Calculated properties

Crystal & Symmetry & Functional & Average volume per atom [Å3/atom] \\
\hline
LaAuZnSb2 & P3m1 & PET-MAD-S 1.6 (machine-learned potential) & 27.7 \\